Zn at the Σ5 (310)[001] symmetric tilt grain boundary in fcc Al (substituting on the most compressed Al site, one solute atom per 1.01 nm²) was studied in r2SCAN (remark: this method missed its lab check), where its solute binding energy relative to a substitutional site in bulk Al, negative if bound equals 0.01 eV.